{"compound": "KBe2BO3Cl2", "space_group": "R32", "method": "SevenNet-l3i5 (machine-learned potential)", "Voigt–Reuss–Hill shear modulus [GPa]": 30.05, "isotropic Young's modulus in the Voigt–Reuss–Hill (VRH) scheme [GPa]": 74.49, "C11 [GPa]": 156.9, "C12 [GPa]": 42.32, "C13 [GPa]": 17.37, "C33 [GPa]": 45.35}
{"compound": "Ca2Rh3Zn", "space_group": "R-3m", "system": "+2% uniaxial strain parallel to [0001]", "method": "PET-MAD-S 1.6 (machine-learned potential)", "strain energy per atom [meV per atom]": 3.400, "axial stress under uniaxial loading (tensile positive) [GPa]": 3.101}